| Crystal | Space group | Case | Method | Remark | Result | expt. |
|---|---|---|---|---|---|---|
| carbon ditelluride (CTe2) | P4_2/mnm | 1.5 GPa | rVV10 | - | cell volume per atom 31.4 Å3/atom | - |
| zinc-blende BeSe | F-43m | -1% biaxial strain in the (111) plane | GFN1-xTB (tight binding) | - | cell volume per atom 16.7 Å3/atom | - |
| Cs3AuGe4 | Pmmn | +1.2% (001) biaxial strain | DFT-PBEsol | doubtful | harmonic average of the effective mass of holes over crystal directions 0.341 m_0 | - |
| FeZn6 | Fm-3m | (111) biaxial strain, ε_∥ = +3%, ε_⊥ = 0 | DFT-PBEsol | - | electronic DOS in a window of about ±0.2 eV centered on the Fermi energy 0.289 states/eV per atom; spin polarization near the Fermi level 41.23 %; MCA energy (positive for easy-axis anisotropy) 0.002 meV per atom; volumetric magnetocrystalline anisotropy K_mc (positive for easy axis, negative for easy plane) 0.026 MJ/m³; orbital contribution to the magnetic moment of the most magnetic element 0.039 μ_B; E_strain 17.34 meV per atom | - |
| Sc5Sb4Te | I4/m | - | DFT (r2SCAN) | - | enthalpy of formation -1.20 eV/atom | - |
| In2PbCl2Br2 | C2/m | - | MS1 | doubtful: it includes the strain energy of another functional's geometry | enthalpy of formation -0.83 eV/atom | - |
| Ge3Sn4C3 | R3m | - | DFT (r2SCAN) | - | electronic DOS in a window of about ±0.2 eV centered on the Fermi energy 0.299 states/eV per atom | - |
| Zr2TiVS8 | P-3m1 | - | r2SCAN+D3(BJ) | - | enthalpy of formation -1.54 eV/atom | - |
| Au3AsSe4 | P-43m | - | DFT-PBEsol | - | Poisson's ratio from the Hill-averaged bulk and shear moduli 0.439; longitudinal sound velocity v_l (polycrystalline) 3.186 km/s; polycrystalline shear wave velocity 1.055 km/s; elastic Debye temperature θ_D 121.6 K | - |
| Rb2KAu3Bi2 | R-3m | - | DFT-PBEsol | - | harmonic average of the effective mass of holes over crystal directions 0.406 m_0 | - |
| zinc-blende mercury telluride | - | - | r2SCAN+D3(BJ) | - | calculated band-gap energy 0.00 eV | band gap 0.0 eV (300 K) |
| InSbSeTe2 | R3m | - | rev-vdW-DF2 | - | energy at which optical absorption first reaches 10 per micrometre 1.029 eV; reflectance R at λ = 589 nm 55.87 %; refractive index at a wavelength of 589 nm 4.620; imaginary part of the refractive index at 589 nm 3.208; refractive index at a wavelength of 193 nm 1.421; imaginary part of the refractive index at 193 nm 1.630 | - |